| compound | space group | system | theory | remark | result |
|---|---|---|---|---|---|
| ordered W0.5Mo0.5O3 | Fm-3m | -1.2% biaxial strain in the (001) plane | r²SCAN | - | theoretical direct band gap 0.588 eV |
| LiCH3O3 | Pna21 | - | MACE-MPA-0 (machine-learned potential) | doubtful: it includes the strain energy of another functional's geometry | formation enthalpy -1.39 eV/atom |
| AcN | P63mc | +1.5% biaxial strain in the (0001) plane, other dimensions held | r²SCAN | - | theoretical band gap 0.41 eV |
| CdHfNSb | P3m1 | - | PET-OMat-S (machine-learned potential) | without LO-TO splitting | maximum zone-center phonon frequency (no LO-TO splitting) 700 1/cm |